Si(111), with one H on each top Si atom, after 7.8 exchanges per nm² of H for F, one impact of a neutral 50 eV Ar atom, incident along the normal, on a line that passes 1.72 Å from F 1.6 Å above the top and 1.72 Å from Si at the top, slab at 0 K
functional: RPBE on r²SCAN geometries
remark: not checked against measurements; the slab is thin for this impact; one trajectory, not a mean
lasting energy change (of the relaxed slab holding the Ar and whatever left it, at rest, over the untouched slab and the free projectile): 15.68 eV